r2SCAN predicts that La diffusion via vacancies in AuAl2 (purple plague) [Fm-3m] (substitutional on the Al site, paired with V_Al) has a net Bader charge of the La atom in the transition state of 1.37 e, a m_La at the TS of 0 Bohr magnetons, a saddle-point relaxation volume of 12.3 Å^3, a closest La-Au contact in the saddle-point configuration of 2.97 Å and a closest La-Al contact in the saddle-point configuration of 2.98 Å.

r2SCAN gives La diffusion via vacancies in Ti2AlC [P63/mmc] (substitutional on the Al site, paired with V_Al) a net Bader charge of the La atom in the transition state of 0.18 e, a m_La at the TS of 0 Bohr magnetons, a saddle-point relaxation volume of 11.6 Å^3, a closest La-Ti contact in the saddle-point configuration of 2.63 Å and a closest La-Al contact in the saddle-point configuration of 3.09 Å.

r2SCAN predicts that La on Al's site in NbAl3 [I4/mmm] (the lowest of the inequivalent sites) has a QTAIM atomic charge q(La) of 0.50 e, a magnetic moment on the La atom of 0 Bohr magnetons, a trace of the relaxation volume tensor of 20.4 Å^3, a d_min(La-Nb) of 2.90 Å and a d_min(La-Al) of 2.98 Å.

r2SCAN predicts that a missing La atom paired with La-site Hf in A-lanthana (q = -2, 4-fold coordinated O site, host O–La bond lengths 2.37–2.45 Å) has a Q_La (Bader, single atom at r = 4.7 Å from the defect centre) of 2.08 e, a Q_O (Bader, single atom at r = 4.8 Å from the defect centre) of -1.42 e, a Q_O (Bader, single atom at r = 4.9 Å from the defect centre) of -1.42 e, a Q_La (Bader, single atom at r = 5.2 Å from the defect centre) of 2.08 e, a Q_O (Bader, single atom at r = 5.3 Å from the defect centre) of -1.34 e and a Q_La (Bader, single atom at r = 5.5 Å from the defect centre) of 2.08 e.